Simulation summary

initially bare Mo(110), then modified (added Cl: 3.6 per nm²), recoil ejection of MoCl from the surface, kick along the outward normal to the group MoCl as a whole with ligands that it shared with its neighbours, which has 10 Mo-Mo and 2 Cl-Mo bonds to the surface and whose Mo lies 1.92 Å below the highest atom, 0.84 nm² cell at 0 K, one trajectory after a recoil of 9.604 eV by r2SCAN molecular dynamics => force pulling the MoCl back (at 15.01 fs) 3.23 eV/Å, force pulling the MoCl back (at 30.72 fs) 3.51 eV/Å, force pulling the MoCl back (at 48.08 fs) 2.50 eV/Å, force pulling the MoCl back (at 64.49 fs) 2.29 eV/Å, force pulling the MoCl back (at 86.3 fs) 2.08 eV/Å, force pulling the MoCl back (at 113.36 fs) 1.75 eV/Å